{"formula": "Sn3GeSi8", "sg": "Cm, No. 8", "xc": "LDA", "remark": "doubtful: it includes the strain energy of another functional's geometry", "E_form [eV/atom]": 0.21}
{"formula": "C12H16Cl2CuN4O8", "sg": "P-1", "xc": "r²SCAN+D3(BJ)", "remark": "doubtful: two programs disagree under rVV10", "highest spin moment of any atom [μ_B]": 0.638}
{"formula": "NiPtO4", "sg": "P-3m1", "case": "-2% uniaxial strain along [0001]", "xc": "SCAN0", "calculated minimum direct band gap [eV]": 2.519}
{"formula": "SrPdCoAl5", "sg": "Imm2, No. 44", "xc": "PET-OMat-S (machine-learned potential)", "wavenumber of the lowest-lying optical phonon at the Brillouin zone centre (negative if imaginary) [1/cm]": 66.72}
{"formula": "Ba3ZrTi2O9", "sg": "Pmm2", "case": "at 3 GPa", "xc": "r²SCAN", "longest center-to-vertex distance in the Zr coordination polyhedron [Å]": 2.128, "change in cell volume [%]": -1.982}
{"formula": "Sn3S2Te4", "sg": "P3m1", "xc": "rev-vdW-DF2", "E_form [eV/atom]": -0.17}
{"formula": "LiYbAg2Sb2", "sg": "P-3m1", "case": "+3% biaxial strain in the (0001) plane", "xc": "GGA-PBEsol", "strain-induced change in total energy [meV atom⁻¹]": 13.46, "mean in-plane stress (negative in compression) [GPa]": 3.207}
{"formula": "Sc4RhAu2Ga", "sg": "R-3m, No. 166", "case": "under 3 GPa", "xc": "GGA-PBEsol", "density of states N(E) averaged over approximately EF ± 0.2 eV [states/eV per atom]": 0.647}
{"formula": "ordered Mg0.5Hg0.5S", "sg": "C2/c, No. 15", "xc": "DSH", "calculated energy band gap [eV]": 3.23}
{"formula": "PbSnMgSe3", "sg": "P21/m", "xc": "SevenNet-0 (machine-learned potential)", "remark": "without LO-TO splitting", "ω_max(Γ) [1/cm]": 253}
{"formula": "cubic antiperovskite Ba3SnO", "case": "+1.5% equibiaxial strain in (001)", "xc": "r²SCAN", "density [g/cm³]": 5.441, "average nearest-neighbor distance [Å]": 2.969, "shortest bond length from O to its first coordination sphere [Å]": 2.710, "longest center-to-vertex distance in the O coordination polyhedron [Å]": 2.774, "ε⊥ (normal to the (001) plane) [%]": -0.876}
{"formula": "MoVPt2S8", "sg": "P2", "xc": "rev-vdW-DF2", "volume [Å³ per atom]": 18.3}